SnRu$_{2}$Mg$_{2}$, (100)-oriented slab, thickness: approx. 10 Å, indexing: ordered cell, substitution: Zn for outermost Mg by DFT-r2SCAN → spin polarization near the Fermi level 4.85 %, highest spin magnetic moment among all atomic sites 1.342 μB
tetragonal In$_{3}$Ti$_{2}$ (#83), (100) slab, 10.1 Å thick film by DFT-r2SCAN → average nearest-neighbor distance ⟨d$_{NN}$⟩ 2.914 Å, slab thickness between the outermost nuclei 9.401 Å, minimum distance between any two atoms 2.857 Å
orthorhombic Ga$_{4}$Pd$_{3}$IrCa$_{2}$ (#21), tin-for-gallium substitution (site 1 of 3), substituted fraction x = 1/12 by DFT-HSE06 → average DOS within approximately ±0.4 eV of the Fermi level 0.346 states/eV per atom
MgO2 (Pa-3), As substituting for Mg, 1 in 16 by DFT-r2SCAN (remark: doubtful: the cell's symmetry or starting geometry may have kept it from a lower structure) → average distance from the impurity site to the 6 nearest atoms 2.151 Å
tetragonal Ag$_{4}$Au (#139), (101) slab, 8.5 Å thick film by DFT-PBEsol → average DOS within approximately ±0.2 eV of the Fermi level 0.307 states/eV per atom
scheelite-type zirconium orthogermanate, lithium-for-germanium substitution, substituted fraction x = 1/10 by DFT-r2SCAN → length of lattice vector a 4.893 Å, unit-cell edge length c 10.56 Å, average distance from the impurity site to the 4 nearest atoms 1.893 Å, volume change per atom 0.525 %
monoclinic V$_{2}$SeS$_{3}$H$_{2}$ (#6) by HSE06+D3(BJ) → strong optical absorption onset E$_{onset}$ at 10 μm⁻¹ 2.639 eV, spectral reflectance at 589 nm 36.95 %, index of refraction at 589 nm 4.100, extinction coefficient at 589 nm 0.004, index of refraction at 193 nm 1.578, extinction coefficient at 193 nm 2.547
Au2Cu3Al2 (C2/m), (001) surface, 12.6 Å film by r2SCAN+SOC → work function Φ 4.36 eV
cubic Co$_{4}$Ba$_{3}$Ge$_{4}$ (#217), neutral barium vacancy defect, 33-atom host supercell, chemical potentials taken from the elemental phases by PET-OMat-S (machine-learned potential) → formation energy E$_{f}$ 1.57 eV
tetragonal Mn$_{2}$Sc$_{2}$CSi$_{2}$ (#139), titanium-for-scandium substitution, substituted fraction x = 1/10 by DFT-PBEsol → ΔE$_{sub}$ 0.30 eV
BaCaZn (P4/mmm), Sr substituting for Ba, 12.5% Sr by DFT-HSE06 → average DOS within approximately ±0.4 eV of the Fermi level 0.749 states/eV per atom
monoclinic Ni$_{3}$Fe$_{7}$ (#12), (100) slab, 18.8 Å thick film by DFT-PBEsol → surface energy 2.75 J/m2
hexagonal Bi$_{2}$Ta$_{3}$S$_{6}$ (#193), neutral helium at an interstitial site, 44-atom host supercell, chemical potentials taken from the elemental phases by DFT-HSE06 (remark: doubtful: it includes the strain energy of another functional's geometry) → formation energy E$_{f}$ 0.31 eV
trigonal Cu$_{2}$Ni$_{3}$Co (#164) by DFT-r2SCAN → average DOS within approximately ±0.4 eV of the Fermi level 0.872 states/eV per atom, spin polarization near the Fermi level -64.82 %, Voigt–Reuss–Hill shear modulus 79.87 GPa, E$_{Hill}$ 210.9 GPa, C$_{11}$ 341.6 GPa, C$_{12}$ 146.7 GPa
Ti4NiPt3Ge4 (P-43m) by SevenNet-0 (machine-learned potential) → average volume per atom 17.3 Å^3/atom
silver nickel oxide (AgNiO$_{2}$), (001)-oriented slab, thickness: approx. 7 Å, indexing: ordered cell, substitution: Cu for outermost Ag by HSEsol → calculated E$_{g}$ 0.00 eV